First-principles data

Task: estimate the optB86b-vdW result for a parallel bilayer of GaSe sliding from AbbA BccB to AbbA CaaC stacking (under a vertical pressure of 2 GPa, sites lettered from the bottom, anions in capitals) (remark: not checked against measurements; sensitive to the choice of valence shells).
Answer: shear domain wall energy (Frenkel-Kontorova model) 0.982 eV/nm, tensile DW energy (FK model) 1.579 eV/nm and tensile domain wall width (Frenkel-Kontorova model) 4.56 nm